DFT results

We ran GLLB-SC on tetragonal BaTiO3 (P4mm) (+1% [100] uniaxial strain) (remark: doubtful) and found that its direction-averaged hole mass mh (harmonic mean) is 1.474 m0.
We ran PBEsol on Al1 Ga2 N3 (Cc) (-1% [100] uniaxial strain) and found that its direction-averaged hole mass mh (harmonic mean) is 0.521 m0, its strain-induced change in total energy is 1.031 meV per atom and its stress along the uniaxial loading direction (positive for tension) is -2.885 GPa.
We ran PBEsol on Hf2 O8 Ti1 Zr1 (Cm) and found that its direction-averaged hole mass mh (harmonic mean) is 2.946 m0.
We ran PBE on Ga3 Lu1 O6 (Cm) (remark: doubtful) and found that its direction-averaged hole mass mh (harmonic mean) is 1.464 m0.
We ran PBE on chalcopyrite CdSiAs2 (I-42d) and found that its direction-averaged hole mass mh (harmonic mean) is 0.077 m0.
We ran GLLB-SC on an isolated sheet of Ga1 In1 S2 (remark: doubtful) and found that its direction-averaged hole mass mh (harmonic mean) is 5.547 m0.
When Pb4SSeTe2 (Pmm2) (+1.6% biaxial strain in the (010) plane) is calculated with r2SCAN, the direction-averaged hole mass mh (harmonic mean) is 0.138 m0.
We ran GLLB-SC on C1 O2 (C2/c) and found that its direction-averaged hole mass mh (harmonic mean) is 2.075 m0.
When Mo2S3Se (C2/m) (+0.8% biaxial strain in the (100) plane) is calculated with LDA, the direction-averaged hole mass mh (harmonic mean) is 0.722 m0.
We ran GLLB-SC on O3 Pb1 Ti1 (Amm2) and found that its direction-averaged hole mass mh (harmonic mean) is 0.583 m0.
We ran PBE on Ca1 O4 Sr1 Ti1 (I4mm) and found that its direction-averaged hole mass mh (harmonic mean) is 1.481 m0.
We ran PBE on O4 Si1 Zr1 (F-43m) (remark: doubtful) and found that its direction-averaged hole mass mh (harmonic mean) is 2.118 m0.